DFT results

NH3 on mono-Cl-terminated Si(100)-(2×1), both dimer atoms carrying one Cl each, molecularly adsorbed at 0.85 per nm² by RPA+rSE@PBEsol//r2SCAN+rVV10 (remark: not checked against measurements) => electronic adsorption energy ΔE_ads, exothermic negative -0.27 eV